Crystal	Symmetry	System	Method	Remark	Result
Y₂IrSi	Amm2	+2% uniaxial deformation along [001], cell otherwise fixed	DFT-HSE06	-	electronic density of states near the Fermi level (within about 0.2 eV) 0.476 states/eV per atom; mean Fermi velocity ⟨v_F⟩ 3.817 10⁵ m/s; E_strain 3.507 meV/atom; uniaxial normal stress (compression negative) 2.475 GPa
ZrCu₂Ga	P6₃/mmc	with the lattice vectors of ZrCu₂Sn	WC	-	electronic density of states near the Fermi level (within about 0.2 eV) 0.532 states/eV per atom
Ti₂SiGe	Amm2	-	DFT-PBEsol	-	electronic density of states near the Fermi level (within about 0.2 eV) 0.379 states/eV per atom; mean Fermi velocity ⟨v_F⟩ 2.926 10⁵ m/s; Voigt–Reuss–Hill shear modulus 85.73 GPa; Hill Young's modulus E_H 215.2 GPa; free-carrier plasma energy averaged over all directions 2.625 eV; direction-averaged resistivity scaling figure of merit (ρ_0λ) 27.77 10⁻¹⁶ Ω m²
CaZnN	P42/mmc	-	DFT-PBEsol	-	electronic density of states near the Fermi level (within about 0.2 eV) 0.417 states/eV per atom; Voigt–Reuss–Hill shear modulus 46.49 GPa; Hill Young's modulus E_H 116.6 GPa; elastic stiffness constant C11 171.1 GPa; elastic stiffness constant C12 62.40 GPa; elastic stiffness constant C13 39.81 GPa
TaIrGe	P6̄m2	with the lattice vectors of HfIrGe	rSCAN	-	electronic density of states near the Fermi level (within about 0.2 eV) 0.245 states/eV per atom; mean Fermi velocity ⟨v_F⟩ 4.078 10⁵ m/s
SrAg₂SnSi	I4mm	with the lattice vectors of SrMg₂SnSi	DFT-r2SCAN	doubtful	electronic density of states near the Fermi level (within about 0.2 eV) 0.348 states/eV per atom
BaNbCuAs₂	I4̄m2	-	AM05	-	electronic density of states near the Fermi level (within about 0.2 eV) 0.732 states/eV per atom
ScZrRuIr	F4̄3m	-	WC	-	electronic density of states near the Fermi level (within about 0.2 eV) 0.272 states/eV per atom
CdSc₃Ag₂	P4/mmm	-	OFR2	-	electronic density of states near the Fermi level (within about 0.2 eV) 0.729 states/eV per atom
MoRu₂RhAl₂	P4mm	-	DFT-HSE06	-	electronic density of states near the Fermi level (within about 0.2 eV) 0.399 states/eV per atom
Au2Ag5	C2/m	-	r2SCAN+rVV10	-	electronic density of states near the Fermi level (within about 0.2 eV) 0.245 states/eV per atom
HfB	Cmcm	-	DFT (LDA)	-	electronic density of states near the Fermi level (within about 0.2 eV) 0.600 states/eV per atom; mean Fermi velocity ⟨v_F⟩ 3.971 10⁵ m/s
TaNi₂B₂	I4/mmm	with the lattice vectors of HfNi₂B₂	DFT-PBEsol	-	electronic density of states near the Fermi level (within about 0.2 eV) 0.625 states/eV per atom; free-carrier plasma energy averaged over all directions 5.197 eV; basal-plane Drude plasma energy ħω_p 4.130 eV; intraband plasma energy for polarisation parallel to the c axis 6.848 eV; direction-averaged resistivity scaling figure of merit (ρ_0λ) 8.960 10⁻¹⁶ Ω m²; ρλ perpendicular to the c-axis 13.24 10⁻¹⁶ Ω m²
Ag3Al	Pm-3m	-	DFT-PBEsol	-	electronic density of states near the Fermi level (within about 0.2 eV) 0.295 states/eV per atom; mean Fermi velocity ⟨v_F⟩ 11.68 10⁵ m/s; free-carrier plasma energy averaged over all directions 8.395 eV; direction-averaged resistivity scaling figure of merit (ρ_0λ) 8.635 10⁻¹⁶ Ω m²
Cu₃Ni	R3̄m	-	DFT-HSE06	-	electronic density of states near the Fermi level (within about 0.2 eV) 0.317 states/eV per atom; mean Fermi velocity ⟨v_F⟩ 8.828 10⁵ m/s
Sn3Te	P4/mmm	-	DFT-r2SCAN	doubtful	electronic density of states near the Fermi level (within about 0.2 eV) 0.446 states/eV per atom; mean Fermi velocity ⟨v_F⟩ 8.206 10⁵ m/s
WPt₂	Immm	under uniaxial strain of -2.25% in the [100] direction	BLYP	-	electronic density of states near the Fermi level (within about 0.2 eV) 0.616 states/eV per atom; mean Fermi velocity ⟨v_F⟩ 5.236 10⁵ m/s; uniaxial normal stress (compression negative) -7.397 GPa
Ti₂GaSb₃	P4̄m2	-	PBEsol+SOC	-	electronic density of states near the Fermi level (within about 0.2 eV) 0.495 states/eV per atom
Ti₃Sn	Pmmn	-	DFT-PBEsol	-	electronic density of states near the Fermi level (within about 0.2 eV) 1.080 states/eV per atom
CdSnZn₂Te₄	C2/m	-	DFT-r2SCAN	-	electronic density of states near the Fermi level (within about 0.2 eV) 0.143 states/eV per atom
dimolybdenum nitride	P3̄1m	with the lattice vectors of Ta₂N	TM	-	electronic density of states near the Fermi level (within about 0.2 eV) 0.680 states/eV per atom
SrMgAu₂Sn	I4̄m2	-	optB86b-vdW	-	electronic density of states near the Fermi level (within about 0.2 eV) 0.546 states/eV per atom
WRuIr₂	Ama2	-	DFT-PBEsol	doubtful	electronic density of states near the Fermi level (within about 0.2 eV) 0.403 states/eV per atom
CaLaAu2	Fm-3m	-	DFT-r2SCAN	-	electronic density of states near the Fermi level (within about 0.2 eV) 0.672 states/eV per atom; mean Fermi velocity ⟨v_F⟩ 5.728 10⁵ m/s; free-carrier plasma energy averaged over all directions 5.211 eV; direction-averaged resistivity scaling figure of merit (ρ_0λ) 11.51 10⁻¹⁶ Ω m²